## β-Si3N4(0001), surface coverage 6.0 NH2 nm⁻² and 6.0 NH nm⁻², reaction N-H* + N-Hf(NMe2)3* → (N)2Hf(NMe2)2* + HNMe2 (later ligand exchange; following N-H* + Hf(NMe2)4 → N-Hf(NMe2)3* + HNMe2; the grafted Hf is bonded to one NH and one NH2 of the surface), 1.50 nm² cell
ωB97M-V//r2SCAN+rVV10 results
remark: not checked against measurements
reaction energy (to the separated products): 0.77 eV
reaction energy (to the separated products, at the best site found): 0.41 eV
reaction energy (to the adsorbed products, before desorption): -0.10 eV
desorption energy of the gaseous product: 0.86 eV

## AlH(N(CH3)2)(ads) → AlH(ads) + N(CH3)2(ads) on CoAl(110) (Al/Co-terminated)
optB88-vdW//rev-vdW-DF2 results
remark: this method puts whole depositions too far uphill
reaction energy (each species adsorbed separately): 0.76 eV

## amorphous SiO2 with 4.1 Si-CH3 groups/nm², O atom (in C7H6O; bonded to C, and to Si of the surface) of reacted benzaldehyde (turned into C8H9O (with CH3 from the slab, on Si)), coverage 0.69 per nm²
r2SCAN ΔSCF on r2SCAN+rVV10 geometries results
remark: its lab check passed, but had no case like this; one small patch, and a learned potential made the glass; other products may be lower
core-level O 1s binding energy (from the vacuum level of the adsorbate-free surface, calibrated to one measured line): 536.82 eV
core-level O 1s binding-energy shift (relative to the substrate's own line): -0.52 eV
initial-state part of the O 1s shift (relative to the substrate's own line): -0.35 eV
final-state (screening) part of the O 1s shift (relative to the substrate's own line): -0.17 eV

## Nb atom adsorbed on Si-terminated C40-NbSi2(10-10), top atoms shifted to the lowest form found in the cut's own cell
PBEsol results
remark: the same calculation in r2SCAN missed its lab check on pure metals' adatoms; its lowest form is Nb on Si's site plus Si adatom; a lower path may exist
migration barrier (across [010]): 2.00 eV
activation energy of diffusion, formation plus migration (across [010], stoichiometric crystal at 300 °C): 3.34 eV
saddle-point energy relative to the unreconstructed defect (across [010]): 1.58 eV

## gas-phase reaction TeH(tBu) → TeH + tBu
a collision-limit estimate on PBE0-D3(BJ) results
remark: not checked against measurements; spin-orbit coupling is treated only roughly
log10 of an upper bound on the high-pressure rate constant in s⁻¹ (200 °C): -2.3
log10 of an upper bound on the high-pressure rate constant in s⁻¹ (300 °C): 1.2
log10 of an upper bound on the high-pressure rate constant in s⁻¹ (400 °C): 3.7

## Pca2₁ ZrO2 with 6.25% Sc on cation sites, compensated by vacancies on 1.56% of O sites, (001) film at -1% biaxial strain, one quasi-random Zr30Sc2O63 cell
PBEsol results
remark: not checked against measurements
lattice constant a: 5.194 Å
lattice constant b: 4.999 Å
lattice constant c: 5.115 Å

## gaseous MoOI4
ωB97X-D3(BJ) results
dipole moment: 0.46 D

## cubic InP in F-43m, As_P, neutral, 1e20 defects/cm³
PBEsol (partly with r2SCAN force constants) + T-matrix and Boltzmann transport results
remark: the same calculation in r2SCAN missed its lab check
mean phonon-defect scattering rate from the mass change alone (0.5 THz): 0.0090 ns⁻¹
mean phonon-defect scattering rate from the mass change alone (1 THz): 0.22 ns⁻¹
mean phonon-defect scattering rate from the mass change alone (1.5 THz): 3.4 ns⁻¹
mean phonon-defect scattering rate from the mass change alone (2 THz): 4.8 ns⁻¹
mean phonon-defect scattering rate from the mass change alone (3 THz): 0.61 ns⁻¹

## surface reaction H2O* + F* ⟶ HF* + OH* on the Mo(111) slab
harmonic transition-state theory on RPBE//rev-vdW-DF2 results
remark: a lower minimum lies just before the saddle
log10 of the forward rate constant in s⁻¹ (200 °C, per site at unit coverages): 4.7
log10 of the forward rate constant in s⁻¹ (300 °C, per site at unit coverages): 6.0
log10 of the forward rate constant in s⁻¹ (400 °C, per site at unit coverages): 6.9

## alpha-Al2O3, Ga_Al, charge +1, spin 1/2, about C1 symmetry, nucleus: Al with 6 O at 1.85 to 1.97 Å, 3.33 Å from the atom with the most spin
PBEsol on HSE06 geometries results
remark: the isotropic part lacks core polarization
isotropic ²⁷Al hyperfine coupling a: -7.22 MHz
axial ²⁷Al hyperfine coupling b (A∥ = a + 2b): 0.64 MHz

## Sc-substituted wurtzite AlN (27.1% cation-site substitution), (0001) film at +1% biaxial strain, one quasi-random Al35Sc13N48 cell
LDA results
remark: not checked against measurements
longitudinal sound speed along c at open circuit: 8.78 km/s

## electron-attachment-induced cleavage of vapor-phase ZrOCl2 into neutral ZrCl2 and the atomic oxygen anion
r2SCAN-D4//ωB97X-D3(BJ) results
remark: not checked against measurements
thermochemical threshold energy at 0 K: 6.07 eV

## (H2)_i in a-InGaO (In:Ga = 3:1), mean over sites beside voids, Fermi level at the conduction band minimum, against H2 gas
HISS results
remark: a learned potential made the glass; not checked against measurements
formation energy (charge 0, where H2 stays whole): 0.28 eV

## dissociation of SiCl3OCH(CH2N(CH3)2)(CH3)* into SiCl2OCH(CH2N(CH3)2)(CH3)* and Cl* on Ni/Si-terminated NiSi(111)
rev-vdW-DF2 results
remark: it probably has a faster way to split
Si-Cl distance in the transition state (breaking bond): 2.20 Å
magnitude of the transition state's imaginary frequency (rigid slab): 120 cm-1
net Bader charge on the adsorbate in the transition state: -0.30 e
zero-point correction to the forward barrier: -0.03 eV

## vapor-phase SiF2 insertion into a bond of SiHCl3 producing SiHCl2SiClF2
PBE0-D3(BJ)//ωB97X-D3(BJ) results
reaction enthalpy at 298 K: -141.3 kJ/mol

## transition state of the gas-phase ligand exchange Ir(EtCp)(chd) + AlCl3 → Ir(chd)Cl + Al(EtCp)Cl2, singlet path, step 1 of 2; chd: 1,3-cyclohexadiene
ωB97X-D3(BJ) results
magnitude of the imaginary frequency: 76 cm-1
total Hirshfeld charge on the first reactant's atoms: 0.34 e

## reaction MnO2(g) + e⁻ → MnO⁺(g) + O(g) + 2e⁻
B2GP-PLYP-D3(BJ)//ωB97X-D3(BJ) results
remark: not checked against measurements; spin-contaminated
thermochemical threshold energy at 0 K: 12.63 eV

## amorphous SiOₓ with x = 1.5 (modelled as Si44O66), reaction Si-Si + NH3 → Si-NH2 + H-Si of one molecule with one Si-Si bond, at one 2.42 Å bond picked for a low transition state, with the attacked Si bonded to 2 O and 2 Si, and the leaving Si to 2 O and 2 Si at angles of 101°, 105° and 125° to the bond
r2SCAN on r2SCAN+rVV10 geometries results
remark: barely checked against measurements; the glass is a bond-switching model; probably about 0.2 eV too low, to judge by coupled cluster on molecules; the search may have missed a lower form
transition-state energy (relative to the free gas and the empty glass): 2.06 eV

## Mo1 P1 in P-6m2, Al diffusion by exchange with a vacancy, on P's site, paired with a vacancy of P, rich limits set by the pure elements or spontaneous vacancies, ignoring other compounds
RPBE on r2SCAN geometries results
remark: the same calculation in r2SCAN missed its lab check; diffusion in real samples may be far faster
activation energy of diffusion with equilibrium vacancies (Mo-rich): 3.37 eV
activation energy of diffusion with equilibrium vacancies (P-rich): 4.62 eV

## the reaction CH* + O* → OH* + C* on Pt(111)
optB88-vdW//rev-vdW-DF2 results
remark: the same calculation in rev-vdW-DF2 missed its lab check
activation barrier from the separately adsorbed reactants: 2.03 eV

## Ti(CH2)(CH3)* → Ti(CH3)* + CH2* on the Si-terminated C49-TiSi2(021) surface (a < c < b)
rev-vdW-DF2 results
remark: this method missed its lab check
activation barrier from the adsorbed reactant: 0.85 eV

## oxygen-deficient ferroelectric o-phase ZrO2 (Pca2_1), uncompensated, O-site vacancy fraction 4.69%, stress-free, Zr32O61 cell, uniform polarization reversal through the tetragonal structure
r2SCAN+rVV10 results
remark: not checked against measurements
switching barrier: 43.5 meV per formula unit
energy of the reversed state relative to the start, with the dopants left in place: 0.0 meV per formula unit
spontaneous polarization (half the charge switched along c): 56.9 μC/cm²

## Si3 Ti5 in P63/mcm
optB86b-vdW on r2SCAN geometries results
energy of formation: -0.78 eV per atom
observed: formation enthalpy = -579 kJ/mol, or -0.75 eV/atom (hexagonal)

## a single Ag adatom on monolayer MoS2
rev-vdW-DF2 results
remark: the same calculation in r2SCAN+rVV10 missed its lab check on barriers
hopping diffusion barrier in the easiest direction: 0.059 eV

## on Ru(0001), the step Ru(cyclo-C(CH2)CHCHCHCH)(a) → Ru(a) + cyclo-C(CH2)CHCHCHCH(a)
optB88-vdW//rev-vdW-DF2 results
remark: this method puts whole depositions too far uphill
reaction energy (each species adsorbed separately): -0.52 eV

## a-InGaZnO4 cooled at a rate of 3 × 10¹² K/s, O atom (bonded to 1 In, 1 Ga and 1 Zn; 2.91 Å from the defect) at an O vacancy (charge +2; the missing O was bonded to 1 In, 1 Ga and 2 Zn; nearest metals Zn at 2.1 Å, Zn at 2.3 Å, In at 2.5 Å, Zn at 3.0 Å and Ga at 3.1 Å)
HSE06 on r2SCAN geometries results
remark: such values missed their lab check; a learned potential made the glass; includes a lasting rearrangement of the glass
quadrupole coupling C_Q of ¹⁷O: 5.85 MHz

## the gas-phase reaction ZnH(NiPr2) → ZnH2 + iPrN=CMe2
ωB97M(2)//PBE0-D3(BJ) results
remark: not checked against measurements
reaction enthalpy at 298 K: 102.3 kJ/mol

## B-Ta2O5 in C2/c, Ag on Ta's site, with the pure elements as reservoirs
r2SCAN with HSE06 band edges results
remark: not checked against measurements
formation energy with Fermi level in mid gap: 11.74 eV
most stable charge with Fermi level in mid gap: -3 e

## an O vacancy near the interface of SiO2 on the polar faces of 4H-SiC, 5.3 Å into the amorphous SiO2 from interface 2, the C face, (000-1), of 4H-SiC against SiO2, at a site bonded to 2 Si
TASK results
remark: one site in one model; shallow levels aren't counted
stable charge across the gap of 4H-SiC: 0.00 e

## Ru(C2O4)2(H2O)2⁻ (aq), octahedral, doublet, ligand bound by 4 carboxyl O; ligand, in any protonation state: oxalate
ωB97M-V/SMD//B3LYP-D4 with 12 explicit outer waters results
total intrinsic atomic orbital charge on the outer waters: 0.00 e

## H-covered silicon (001) surface with 2×1 periodicity, apart from the reaction site, containing one Sb atom in the nearest like top-layer site not bonded to the reaction site, reaction SiH2Cl2(g) → SiH2Cl* + Cl* (dissociative adsorption) at the two atoms of one dimer (bare Si and bare Si), no H on Sb, 2.36 nm² cell
HSE06-D3(BJ)//r2SCAN+rVV10 results
remark: r2SCAN+rVV10 missed its lab check on barriers
activation barrier (from the adsorbed state): 0.01 eV
transition-state energy (relative to the separated reactants): -0.55 eV
reverse barrier: 2.06 eV
overall barrier (largest rise from any state to a later one): 0.01 eV

## *AlHF2 → *AlHF + *F over W(110)
r2SCAN+rVV10//rev-vdW-DF2 results
remark: this method puts whole depositions too far uphill
reaction energy (each species adsorbed separately): 0.32 eV